Calculated properties

PBEsol ΔSCF on r2SCAN+rVV10 geometries gives an N atom (in C9H17N2Zr; bonded to 2 C and Zr; N-C 1.44 Å, N-Zr 2.08 Å) of the adsorbed product of the step O-H* + ZrCp(NMe2)3 → O-Zr(C5H5)(NMe2)2* + HNMe2 on hydroxylated m-HfO₂(1̄11) termination (per nm²: 2.3 terminal OH, 2.3 μ-OH, 2.3 H₂O) (adsorption density 0.76 nm⁻²) (remark: not checked against measurements; the product may have lower forms) a N 1s core-level binding-energy shift relative to N bonded to 2 C and Zr in gaseous ZrCp(NMe2)3, averaged over 3 such atoms of -0.51 eV.